Calculated properties

DD-PBE0 gives F occupying the oxygen site in amorphous 1:2:1 In-Ga-Zn oxide (3-fold O site, pre-defect distances 1.87/1.91 Å to Zn and 1.99 Å to In) (remark: a learned potential made the glass; not checked against measurements; one site in one model) an O-vacancy filling reaction energy vs. ½F₂ (q_empty = 0, q_filled = +1, E_F at CBM, favorable below zero) of -3.23 eV and an O-vacancy filling reaction energy vs. ½F₂ (q_empty = +2, q_filled = +1, E_F at CBM, favorable below zero) of -5.25 eV.

RPBE//r2SCAN+rVV10 gives the reaction 1/2 Cl2(g) → Cl(surface) on originally adsorbate-free NiSi(010) (space group setting Pnma, shortest cell edge b) after an uptake of 3.5 Cl atoms/nm² (1.13 nm² slab cell) (remark: not checked against measurements; the starting surface has a lower form) a mean reaction energy between zero coverage and this coverage of -1.93 eV and a mean ΔE_rxn from 0.9 nm⁻² up to this coverage of -1.88 eV.

DFT (r2SCAN) gives an O atom (bonded to 2 In, 1 Ga and 1 Zn; 3.03 Å from the defect) at an O vacancy holding two H (charge +2; as one H on metal and a hydroxyl; the missing O was bonded to 2 In and 1 Ga; nearest metals Ga at 1.9 Å, In at 2.0 Å, In at 2.3 Å, Ga at 3.3 Å and Zn at 3.6 Å) in a-InGaZnO₄ model prepared by cooling at 3 K/ps (remark: not checked against measurements; a learned potential made the glass; without the cell's charged background, about 0.2 eV higher per unit of positive charge; with the core hole its sign may differ) an initial-state contribution to the O 1s binding energy shift from the average over O atoms in the defect-free film of 0.12 eV and a defect-induced initial-state shift in the O 1s binding energy of the same atom of 0.06 eV.

r2SCAN-D4//ωB97X-D3(BJ) predicts that the gas-phase dissociative ionization e⁻ + RhOF → RhO + F⁺ + 2 e⁻ (remark: not checked against measurements) has a 0 K thermochemical threshold energy of 21.68 eV.

DFT (r2SCAN) predicts that scandium-on-aluminum-site plus aluminum monovacancy pair in cubic scandium trialuminide (space group Pm3̄m) (remark: not checked against measurements) has a binding energy (positive = bound) for Al vacancy and Sc on Al's site of 0.05 eV.

LAK ΔSCF on r2SCAN geometries predicts that an In atom (with a share of the trapped electrons; neighbours O at 2.08, 2.10 and 2.20 Å; nearest metal Zn at 2.64 Å; 3.13 Å from the defect) at interstitial H (charge -1; as a hydroxyl; nearest metals Ga at 2.4 Å, Ga at 2.5 Å, In at 2.6 Å, Zn at 3.0 Å and In at 3.1 Å) in amorphous indium gallium zinc oxide with an atomic ratio of In:Ga:Zn = 5:1:3 (remark: not checked against measurements; a learned potential made the glass; it may ionize in a larger cell; metals trap two of the electrons, and in HSE06 such forms are almost never as stable as charge +1; includes a lasting rearrangement of the glass; without the cell's charged background, about 0.2 eV higher per unit of positive charge) has a ΔE_B(In 3d) with respect to the pristine-film In average of -0.73 eV.

r2SCAN ΔSCF gives the (Zn_Si–Liᵢ) defect complex in c-elemental silicon (charge -1, atom: Zn with 4 Si at 2.30 to 2.40 Å and 1 Li at 2.33 Å, part of the defect) (remark: such values missed their lab check, which had only other elements; one k-point can split like atoms by about 0.3 eV) a ΔE_B(Zn 2p) relative to Zn_Si (q = -2) of 0.58 eV, an initial-state contribution to the Zn 2p core-level shift relative to substitutional Zn on the Si site in charge state -2 of 0.53 eV and a core-hole screening contribution to the Zn 2p binding-energy shift with respect to substitutional Zn_Si with charge -2 of 0.05 eV.

r2SCAN+rVV10//rev-vdW-DF2 gives the dissociation of adsorbed AlH(N(CH₃)₃) into adsorbed AlH and adsorbed N(CH₃)₃ on Al-terminated RuAl(100) (remark: the same calculation in rev-vdW-DF2 missed its lab check; no saddle was found on the path) a maximum energy along the proposed reaction path, relative to the adsorbed reactant of 0.38 eV.

ωB97M-V//PBE0-D3(BJ) predicts that the gas-phase reaction ZnHMe → ZnH + Me (remark: this method missed its lab check) has a bond dissociation energy at 298 K (as an enthalpy) of 311.9 kJ mol⁻¹, a Gibbs free energy change of the reaction at 298 K and 1 bar of 268 kJ mol⁻¹, a Gibbs free energy change of the reaction at 500 K and 1 bar of 239 kJ mol⁻¹ and a Gibbs free energy change of the reaction at 700 K and 1 bar of 209 kJ mol⁻¹.

r2SCAN with HSE06 band edges gives Bi on Zr's site in ZrO2 (space group Pca21) (remark: a further charge may be stable; this method missed its lab check) a most positive stable charge state of 1 e and a lower limit of the stable charge states of -1 e.

HSE06 ΔSCF on r2SCAN+rVV10 geometries gives a Hf atom (in CHCl2HfO2; bonded to 2 O and 2 Cl, and to 2 O of the surface) of the adsorbed product of the step O-HfCl3* + HCOOH → O-HfCl2(O2CH)* + HCl (earlier: HfCl4 binds at O-H and loses Cl as HCl) on α-cristobalite SiO₂ (101) with silanol number α_OH = 4.9 nm⁻² (single silanols) (surface concentration Γ = 0.61 nm⁻²) (remark: not checked against measurements; the product may have lower forms; less sure for a transition metal in a compound) a Hf 4f7/2 core-level shift with respect to Hf bound to 4 Cl atoms in gaseous HfCl₄ of -0.86 eV.

r2SCAN+rVV10 predicts that the etch step *RuO2 + *Cl → RuO2Cl(g) (the Ru is an adatom, and takes Cl from the terrace) on Ru(0001) with a terrace Cl coverage of 4.0 nm⁻² (1.01 nm² slab cell) has a Bader atomic charge of the reacting chlorine atom in the transition-state structure of -0.51 e.

r2SCAN+rVV10 gives pseudomorphic Zr/Ta(100) (1-monolayer film) an E_vac − E_F of 3.77 eV, a minimum first-layer–substrate Ta distance of 2.91 Å, a Bader charge per atom in the first layer of 0.50 e, an abs(m_s) per atom in the topmost layer, Hirshfeld partitioning of 0.22 μB and a d-band center (ε_d) of the topmost layer relative to E_F of 1.56 eV.

DFT (PBEsol) gives a random distribution of nitrogen vacancies in cubic tantalum mononitride (space group Fm3̄m) (c = 5.8/100 per lattice site, or 12% relative to N sites only) (remark: the perfect host distorts too) a g(E_F), electronic density of states per atom at the Fermi level of 0.33 states/(eV atom).

DFT (r2SCAN) gives a Si dangling bond bonded to two C atoms and one N atom near the interface between nitrided SiO₂ and 4H-SiC(112̄0) (0.6 Å into the 4H-SiC from interface 1, total charge -1, reaction: Si-H + H in a bond of the channel → bare Si + H2) (remark: one path at one site in one model; the same calculation in HSE06 missed its lab check) an energy of reaction (final minus initial state) of -1.33 eV.

rev-vdW-DF2 gives a bilayer of WSSe (S-W-Se from the bottom) on WSe2 sliding from AbA BcB to AbA CaC stacking (anion positions in capital letters, lowest plane first, strained to remove the lattice mismatch) (remark: not checked against measurements) a lattice parameter of 3.265 Å, a change in the electrostatic potential jump, upper minus lower vacuum of 128.3 mV and a switchable 2D polarization (half the absolute change in out-of-plane dipole moment per unit area) of 0.568 pC/m.

r2SCAN with HSE06 band edges predicts that the Sn_Li defect in ferroelectric lithium metatantalate (space group R3c) (remark: the host's gap is unsure) has an E(+1/+3) - E_VBM of 4.06 eV and an E_CBM - E(+1/+3) of 1.38 eV.

PBEsol ΔSCF on r2SCAN+rVV10 geometries gives a surface O atom (bonded to 3 Mo, and to W of the adsorbate; 0.1 Å above the adsorbate-free surface's top heavy atom) beside reacted W(CO)6 (split into C5O5W (on Mo and O) and CO (on Mo)) on O(2×1)/Mo(110) with threefold-hollow adsorption at θ_O = 0.5 (surface concentration Γ = 0.89 nm⁻²) (remark: its lab check passed, but had no case like this; other products may be lower) an O 1s core-electron binding energy (CEBE) from E_F on a scale anchored to one measured line of 531.07 eV.

optB88-vdW//rev-vdW-DF2 gives the dissociation of adsorbed SiH₃SiH₂SiH₂ into adsorbed SiH₂SiH₂ and SiH₃ on the Si-terminated (112) surface of tetragonal MoSi₂ (remark: the same calculation in rev-vdW-DF2 missed its lab check) a barrier height from the adsorbed reactant to the transition state of 0.89 eV.

scalar-relativistic r2SCAN gives an isolated pair of neutral Sc and Hg atoms (lowest electronic state found, spin-unrestricted) a N_α − N_β at R = 0.7 Å of 3, a N_α − N_β at R = 0.8 Å of 3, a N_α − N_β at R = 0.9 Å of 3, a N_α − N_β at R = 1 Å of 3, a N_α − N_β at R = 1.1 Å of 3 and a N_α − N_β at R = 1.2 Å of 3.

a mean-field microkinetic model on r2SCAN+rVV10//rev-vdW-DF2 (worse than guessing on published processes) predicts that thermal atomic layer deposition of Rh on Rh(111) from Rh(CH₂CHCH₂)(CO)₂ and O₂, with Rh(CH₂CHCH₂)(CO)₂ dosed first (doses: 10 Pa for 2 s then 100 Pa for 10 s, with 5 s purges) (remark: this model missed its lab check; the model has no sink for the precursor's carbon, so any that stays limits growth; the slab's lower magnetic state isn't used) has an ALD window start temperature (temperature scan 50 to 400 °C) of 225 °C.

ωB97M-V//ωB97X-D3(BJ) gives the gas-phase dissociative ionization e⁻ + AlCl2(dmae) → AlCl(dmae)⁺ + Cl + 2 e⁻ (dmae: 2-dimethylaminoethoxo) (remark: not checked against measurements) a 0 K thermochemical threshold energy of 10.99 eV.

HSE06+D3(BJ) gives a vacant N site near the interface between a monolayer of MoS₂ and its h-BN overlayer (1.8 Å into the h-BN from interface 1, at a site bonded to 3 B, Fermi level at the VBM of monolayer MoS2, against N2 molecules) (remark: one site in one model; not converged with the cell's size; not checked against measurements) a defect formation energy E_f for q = +1 of 5.38 eV.

r2SCAN+rVV10 gives tetragonal (P42/nmc) ZrO₂:Sc,F with Sc at a cation-site fraction of 12.5% and F at an anion-site fraction of 6.25% (cell and ions relaxed to zero stress, single Zr₂₈Sc₄O₆₀F₄ SQS cell) an average Z*_Born(Sc) of 3.96 e, an average Z*_Born(Zr) of 5.38 e, an average Z*_Born(O) of -2.67 e and an average Z*_Born(F) of -1.57 e.